Calculated properties

Crystal & Symmetry & Method & Bulk modulus [GPa] & lab value \\
\hline
Ta3Pt & Pm-3n & EAM (force field) & 177 & - \\
Cd3HgSSe3 & Amm2, No. 38 & DFT (LDA) & 67 & - \\
Nb5Ta & C2/m, No. 12 & PET-OMAD-S (machine-learned potential) & 152 & - \\
Sc3SbSe2Te4 & R3m, No. 160 & SevenNet-l3i5+D3(BJ) (machine-learned potential) & 39 & - \\
NbRuNiAl & F-43m, No. 216 & DFT-PBEsol & 217 & - \\
WVC2 & Amm2, No. 38 & PET-OMat-S (machine-learned potential) & 333 & - \\
Hf2V2N3 & Imm2, No. 44 & MACE-MPA-0 (machine-learned potential) & 218 & - \\
Sn2SSeTe2 & P3m1, No. 156 & optB88-vdW & 29 & - \\
SrLaZnIn & F-43m & DFT-PBEsol & 42 & - \\
ScAuAg2 & I4/mmm, No. 139 & DFT-PBEsol & 123 & - \\
Zr2InC & R-3m, No. 166 & DFT-PBEsol & 127 & Zr2InC (MAX 211): bulk modulus = 127 GPa (anvil cell compression) \\
Fe6Co3Ni & Amm2, No. 38 & PET-OMat-S (machine-learned potential) & 169 & - \\
Hg4SSe3 & P3m1, No. 156 & DFT-PBEsol & 53 & - \\
Zr2Ge & I4/mcm & HISS & 136 & - \\
Sr2Ca2As2S & I4/mmm & PET-OMat-S (machine-learned potential) & 40 & - \\
NaHg2GaTe4 & I-42m, No. 121 & DFT-PBEsol & 33 & - \\